Computed values

## Sc4InBiN2(11-20) (P-6m2), 4.9 Å thick
r²SCAN results
average nearest-neighbour interatomic distance: 2.337 Å
distance between the top and bottom atomic planes of the slab: 4.372 Å
shortest interatomic contact: 2.034 Å

## Pd2TeSe6 (P-31m), (11-20) surface, 6.7 Å film
r²SCAN results
average nearest-neighbour interatomic distance: 2.503 Å
distance between the top and bottom atomic planes of the slab: 5.247 Å
shortest interatomic contact: 2.428 Å

## CaCoPdGe2(100) (I-4m2), 8.1 Å thick
PBEsol results
average nearest-neighbour interatomic distance: 2.474 Å
distance between the top and bottom atomic planes of the slab: 6.352 Å
shortest interatomic contact: 2.304 Å

## Y6Rh5Pd (Cmmm), (010) surface, 21.5 Å film
r²SCAN results
average nearest-neighbour interatomic distance: 2.916 Å
distance between the top and bottom atomic planes of the slab: 19.57 Å
shortest interatomic contact: 2.777 Å

## Pb2SeTe (Pmn21), (110) surface, 12.6 Å film
HSE06 results
average nearest-neighbour interatomic distance: 2.960 Å
distance between the top and bottom atomic planes of the slab: 12.19 Å
shortest interatomic contact: 2.738 Å

## LaRh2CoGa4(11-20) (R-3m), 8.3 Å thick
r²SCAN results
average nearest-neighbour interatomic distance: 2.531 Å
distance between the top and bottom atomic planes of the slab: 6.517 Å
shortest interatomic contact: 2.354 Å

## Rh2Pt3 (I4/mmm), (110) surface, 5.8 Å film
r²SCAN results
average nearest-neighbour interatomic distance: 2.678 Å
distance between the top and bottom atomic planes of the slab: 3.767 Å
shortest interatomic contact: 2.665 Å

## Pb4SnS2Se3(010) (Cm), 8.5 Å thick
r²SCAN results
average nearest-neighbour interatomic distance: 2.757 Å
distance between the top and bottom atomic planes of the slab: 6.789 Å
shortest interatomic contact: 2.635 Å